Computed values

When trimethylgallium adsorbed on a full inhibitor layer of aniline (bound by aniline + OH* → C6H6N* + H2O; 4.2 per nm²) on a-HfO2 slab with 6.7 surface OH per nm² (1.19 nm² supercell, gas pressure 10 Pa) is calculated with transition-state theory on ωB97M-V//r2SCAN+rVV10 (remark: not checked against measurements; one patch of a glass that a learned potential made; with estimated vibrations), the log10 of the fractional coverage of physisorbed or chemisorbed intact molecules in equilibrium with the gas at 250 °C, not counting reactions is -6.8.